## GdYCF2 [P3m1]
r2SCAN meta-GGA results
main component V_zz of the EFG tensor at Gd: 6.01 ×10²¹ V/m²
Gd quadrupolar asymmetry parameter η_Q: 0.01
absolute value of the nuclear quadrupole coupling constant of gadolinium: 184 MHz
highest ν_NQR(Gd): 92.2 MHz
main component V_zz of the EFG tensor at Y: 1.85 ×10²¹ V/m²
Y quadrupolar asymmetry parameter η_Q: 0.01

## NbRhPtCu [I-4m2]
r2SCAN meta-GGA results
main component V_zz of the EFG tensor at Cu: -2.92 ×10²¹ V/m²
Cu quadrupolar asymmetry parameter η_Q: 0.00
absolute value of the nuclear quadrupole coupling constant of copper: 15.5 MHz
highest ν_NQR(Cu): 7.76 MHz

## RbMg2Cd2As3 [R-3m]
r2SCAN+rVV10 results
main component V_zz of the EFG tensor at Rb: -3.23 ×10²¹ V/m²
Rb quadrupolar asymmetry parameter η_Q: 0.00
absolute value of the nuclear quadrupole coupling constant of rubidium: 10.4 MHz
highest ν_NQR(Rb): 5.21 MHz
main component V_zz of the EFG tensor at Mg: -1.55 ×10²¹ V/m²
Mg quadrupolar asymmetry parameter η_Q: 0.00

## Y4HfP5 [I4/mmm]
r2SCAN meta-GGA results
main component V_zz of the EFG tensor at Hf: -22.1 ×10²¹ V/m²
Hf quadrupolar asymmetry parameter η_Q: 0.00
absolute value of the nuclear quadrupole coupling constant of hafnium: 1801 MHz
highest ν_NQR(Hf): 386 MHz

## MgFePd2 [P4/mmm]
r2SCAN meta-GGA results
main component V_zz of the EFG tensor at Pd: 2.06 ×10²¹ V/m²
Pd quadrupolar asymmetry parameter η_Q: 0.00
absolute value of the nuclear quadrupole coupling constant of palladium: 32.9 MHz
highest ν_NQR(Pd): 9.87 MHz

## MgZnPdF6 [P-31c]
r2SCAN meta-GGA results
main component V_zz of the EFG tensor at Mg: 0.47 ×10²¹ V/m²
Mg quadrupolar asymmetry parameter η_Q: 0.00
absolute value of the nuclear quadrupole coupling constant of magnesium: 2.26 MHz
highest ν_NQR(Mg): 0.677 MHz
main component V_zz of the EFG tensor at Zn: 1.65 ×10²¹ V/m²
Zn quadrupolar asymmetry parameter η_Q: 0.00

## MnAuAsO [P4/nmm]
r2SCAN meta-GGA results
main component V_zz of the EFG tensor at Mn: 6.22 ×10²¹ V/m²
Mn quadrupolar asymmetry parameter η_Q: 0.00
absolute value of the nuclear quadrupole coupling constant of manganese: 49.6 MHz
highest ν_NQR(Mn): 14.9 MHz
main component V_zz of the EFG tensor at As: -4.22 ×10²¹ V/m²
As quadrupolar asymmetry parameter η_Q: 0.00

## Ba2Ag2Al3 [C2/m]
r2SCAN meta-GGA results
main component V_zz of the EFG tensor at Ba: -7.15 ×10²¹ V/m²
Ba quadrupolar asymmetry parameter η_Q: 0.21
absolute value of the nuclear quadrupole coupling constant of barium: 40.8 MHz
highest ν_NQR(Ba): 20.5 MHz
main component V_zz of the EFG tensor at Ag: 12.5 ×10²¹ V/m²
Ag quadrupolar asymmetry parameter η_Q: 0.68

## Sc2MgAl [P4/mmm]
r2SCAN meta-GGA results
main component V_zz of the EFG tensor at Sc: -0.12 ×10²¹ V/m²
Sc quadrupolar asymmetry parameter η_Q: 0.00
absolute value of the nuclear quadrupole coupling constant of scandium: 0.613 MHz
highest ν_NQR(Sc): 0.131 MHz
main component V_zz of the EFG tensor at Mg: 0.79 ×10²¹ V/m²
Mg quadrupolar asymmetry parameter η_Q: 0.00

## Ba4IrAg2 [C2/m]
r2SCAN meta-GGA results
main component V_zz of the EFG tensor at Ag: 6.53 ×10²¹ V/m²
Ag quadrupolar asymmetry parameter η_Q: 0.08

## Cs2Ce(PO4)2 [P-3m1]
r2SCAN meta-GGA results
main component V_zz of the EFG tensor at Cs: -2.34 ×10²¹ V/m²
Cs quadrupolar asymmetry parameter η_Q: 0.00
absolute value of the nuclear quadrupole coupling constant of cesium: 0.194 MHz
highest ν_NQR(Cs): 0.042 MHz
main component V_zz of the EFG tensor at Ce: 3.73 ×10²¹ V/m²
Ce quadrupolar asymmetry parameter η_Q: 0.00

## CmPt2Sn [P6_3/mmc]
r2SCAN meta-GGA results
main component V_zz of the EFG tensor at Sn: 17.1 ×10²¹ V/m²
Sn quadrupolar asymmetry parameter η_Q: 0.00

## K2CaYbSb2 [P-4m2]
r2SCAN+rVV10 results
main component V_zz of the EFG tensor at K: -0.31 ×10²¹ V/m²
K quadrupolar asymmetry parameter η_Q: 0.27
absolute value of the nuclear quadrupole coupling constant of potassium: 0.446 MHz
highest ν_NQR(K): 0.226 MHz
main component V_zz of the EFG tensor at Ca: 1.26 ×10²¹ V/m²
Ca quadrupolar asymmetry parameter η_Q: 0.00

## Ga3PTe3 [Cm]
r2SCAN+rVV10 results
main component V_zz of the EFG tensor at P: -0.99 ×10²¹ V/m²
P quadrupolar asymmetry parameter η_Q: 0.36

## NiRh4ZnGa2 [P4/mmm]
r2SCAN meta-GGA results
main component V_zz of the EFG tensor at Ni: 1.57 ×10²¹ V/m²
Ni quadrupolar asymmetry parameter η_Q: 0.00
absolute value of the nuclear quadrupole coupling constant of nickel: 6.15 MHz
highest ν_NQR(Ni): 3.07 MHz
main component V_zz of the EFG tensor at Rh: 1.46 ×10²¹ V/m²
Rh quadrupolar asymmetry parameter η_Q: 0.49

## Sr2Ni3PtGe4 [P-4m2]
r2SCAN meta-GGA results
main component V_zz of the EFG tensor at Sr: 0.60 ×10²¹ V/m²
Sr quadrupolar asymmetry parameter η_Q: 0.99
absolute value of the nuclear quadrupole coupling constant of strontium: 4.42 MHz
highest ν_NQR(Sr): 0.674 MHz

## Pd2Au [I4/mmm]
r2SCAN meta-GGA results
main component V_zz of the EFG tensor at Pd: -2.43 ×10²¹ V/m²
Pd quadrupolar asymmetry parameter η_Q: 0.00
absolute value of the nuclear quadrupole coupling constant of palladium: 38.8 MHz
highest ν_NQR(Pd): 11.6 MHz

## AgTlPo [Pnma]
r2SCAN+rVV10 results
main component V_zz of the EFG tensor at Ag: 3.69 ×10²¹ V/m²
Ag quadrupolar asymmetry parameter η_Q: 0.38
main component V_zz of the EFG tensor at Tl: 3.05 ×10²¹ V/m²
Tl quadrupolar asymmetry parameter η_Q: 0.37
main component V_zz of the EFG tensor at Po: -13.8 ×10²¹ V/m²
Po quadrupolar asymmetry parameter η_Q: 0.05

## LaAgZn3 [P6_3/mmc]
r2SCAN meta-GGA results
main component V_zz of the EFG tensor at Zn: -3.29 ×10²¹ V/m²
Zn quadrupolar asymmetry parameter η_Q: 0.22
absolute value of the nuclear quadrupole coupling constant of zinc: 9.71 MHz
highest ν_NQR(Zn): 2.89 MHz

## MgFe4P12O36 [P1]
r2SCAN+U results
main component V_zz of the EFG tensor at Mg: -0.69 ×10²¹ V/m²
Mg quadrupolar asymmetry parameter η_Q: 0.51
absolute value of the nuclear quadrupole coupling constant of magnesium: 3.34 MHz
highest ν_NQR(Mg): 0.958 MHz

## NaTlF4 [P3_121]
r2SCAN meta-GGA results
main component V_zz of the EFG tensor at Na: 0.30 ×10²¹ V/m²
Na quadrupolar asymmetry parameter η_Q: 0.63
absolute value of the nuclear quadrupole coupling constant of sodium: 0.766 MHz
highest ν_NQR(Na): 0.407 MHz

## Cs8ZrMo6O24 [C2/m]
r2SCAN meta-GGA results
main component V_zz of the EFG tensor at Zr: -3.33 ×10²¹ V/m²
Zr quadrupolar asymmetry parameter η_Q: 0.75
absolute value of the nuclear quadrupole coupling constant of zirconium: 14.2 MHz
highest ν_NQR(Zr): 3.91 MHz

## strontium thiocyanate (Sr(SCN)2) [C2/c]
r2SCAN meta-GGA results
main component V_zz of the EFG tensor at N: -3.73 ×10²¹ V/m²
N quadrupolar asymmetry parameter η_Q: 0.38
absolute value of the nuclear quadrupole coupling constant of nitrogen: 1.84 MHz
highest ν_NQR(N): 1.56 MHz
main component V_zz of the EFG tensor at S: 21.3 ×10²¹ V/m²
S quadrupolar asymmetry parameter η_Q: 0.09

## ordered Ba0.5Sr0.5Ni2V2O8 [I-4c2]
r2SCAN+U results
main component V_zz of the EFG tensor at Ba: -0.71 ×10²¹ V/m²
Ba quadrupolar asymmetry parameter η_Q: 0.00
absolute value of the nuclear quadrupole coupling constant of barium: 4.03 MHz
highest ν_NQR(Ba): 2.01 MHz
main component V_zz of the EFG tensor at Sr: -1.79 ×10²¹ V/m²
Sr quadrupolar asymmetry parameter η_Q: 0.00

## BaAg2TiF8 [P2/m]
r2SCAN meta-GGA results
main component V_zz of the EFG tensor at Ag: 11.5 ×10²¹ V/m²
Ag quadrupolar asymmetry parameter η_Q: 0.16
main component V_zz of the EFG tensor at Ba: -16.4 ×10²¹ V/m²
Ba quadrupolar asymmetry parameter η_Q: 0.64
absolute value of the nuclear quadrupole coupling constant of barium: 93.5 MHz
highest ν_NQR(Ba): 49.8 MHz

## Na2MgNiF6 [P2_1/c]
r2SCAN+U results
main component V_zz of the EFG tensor at Na: -0.61 ×10²¹ V/m²
Na quadrupolar asymmetry parameter η_Q: 0.31
absolute value of the nuclear quadrupole coupling constant of sodium: 1.53 MHz
highest ν_NQR(Na): 0.777 MHz
main component V_zz of the EFG tensor at Mg: -0.127 ×10²¹ V/m²
Mg quadrupolar asymmetry parameter η_Q: 0.87

## mercury sulfide (HgS) [P4_2/mnm]
r2SCAN+rVV10 results
main component V_zz of the EFG tensor at S: -3.89 ×10²¹ V/m²
S quadrupolar asymmetry parameter η_Q: 0.81
absolute value of the nuclear quadrupole coupling constant of sulfur: 6.53 MHz
highest ν_NQR(S): 3.61 MHz

## silver lanthanum tungstate (LaAgW2O8) [P-1]
r2SCAN meta-GGA results
main component V_zz of the EFG tensor at W: -28.1 ×10²¹ V/m²
W quadrupolar asymmetry parameter η_Q: 0.56

## Tl3InPu2Te6 [C2/m]
r2SCAN+rVV10 results
main component V_zz of the EFG tensor at In: 3.92 ×10²¹ V/m²
In quadrupolar asymmetry parameter η_Q: 0.25
absolute value of the nuclear quadrupole coupling constant of indium: 73.3 MHz
highest ν_NQR(In): 12.1 MHz

## K3La2ScSe6 [C2/m]
r2SCAN+rVV10 results
main component V_zz of the EFG tensor at La: 4.99 ×10²¹ V/m²
La quadrupolar asymmetry parameter η_Q: 0.02
absolute value of the nuclear quadrupole coupling constant of lanthanum: 24.8 MHz
highest ν_NQR(La): 5.32 MHz
main component V_zz of the EFG tensor at Sc: -0.094 ×10²¹ V/m²
Sc quadrupolar asymmetry parameter η_Q: 0.04

## Ba3Fe2O5Br2 [I2_13]
r2SCAN+U results
main component V_zz of the EFG tensor at Br: -6.57 ×10²¹ V/m²
Br quadrupolar asymmetry parameter η_Q: 0.00
absolute value of the nuclear quadrupole coupling constant of bromine: 49.0 MHz
highest ν_NQR(Br): 24.5 MHz

## KBaMnCl5 [C2/c]
r2SCAN+U+rVV10 results
main component V_zz of the EFG tensor at K: 2.16 ×10²¹ V/m²
K quadrupolar asymmetry parameter η_Q: 0.39
absolute value of the nuclear quadrupole coupling constant of potassium: 3.15 MHz
highest ν_NQR(K): 1.61 MHz
main component V_zz of the EFG tensor at Ba: -9.78 ×10²¹ V/m²
Ba quadrupolar asymmetry parameter η_Q: 0.66